Computed values

compound, symmetry, method, result
Zr6CN3, C2, DFT (r2SCAN), mean nearest-neighbour (NN) distance of nitrogen for a coordination number of 6 2.285 angstrom; mean nearest-neighbour (NN) distance of carbon for a coordination number of 6 2.289 angstrom
Ta4HfC2N2, C2/m, DFT (r2SCAN), mean nearest-neighbour (NN) distance of nitrogen for a coordination number of 6 2.230 angstrom; mean nearest-neighbour (NN) distance of carbon for a coordination number of 6 2.197 angstrom
TiHfMg2P3N, C2/m, DFT (r2SCAN), mean nearest-neighbour (NN) distance of nitrogen for a coordination number of 6 2.611 angstrom; mean nearest-neighbour (NN) distance of phosphorus for a coordination number of 6 2.552 angstrom